DFT results

- tetragonal MgTiGa2 intermetallic (No. 123): PET-MAD-S 1.6 (machine-learned potential) G_Hill 39.86 GPa, Young's modulus E in the Hill approximation 102.6 GPa, elastic stiffness c11 143.7 GPa, elastic stiffness c12 40.18 GPa, elastic stiffness c13 57.24 GPa, elastic stiffness c33 124.6 GPa
- rhombohedral Ga2B2N3P (No. 160): PET-OMAD-S (machine-learned potential) G_Hill 72.30 GPa, Young's modulus E in the Hill approximation 193.0 GPa, elastic stiffness c11 257.0 GPa, elastic stiffness c12 190.4 GPa, elastic stiffness c13 93.59 GPa, elastic stiffness c33 503.7 GPa